{"formula": "amorphous HfO2 with 6.7 OH per nm², then modified (OH replaced by Cl: 5.0 per nm²)", "case": "recoil ejection of HfCl from the surface, kick along the outward normal to the group HfCl as a whole, which has 3 Hf-O and 2 Hf-Cl bonds to the surface and whose Hf lies 2.36 Å below the highest atom, 1.19 nm² cell at 0 K", "xc": "r2SCAN molecular dynamics", "remark": "not checked against measurements; a learned potential made the glass", "residual outward E_trans of escaped HfClO(OH) (est., E_recoil = 14.41 eV) [eV]": 1.10, "residual outward E_trans of escaped HfClO(OH) (est., E_recoil = 18.75 eV) [eV]": 3.41, "residual outward E_trans of escaped HfClO(OH) (est., E_recoil = 26.79 eV) [eV]": 8.71}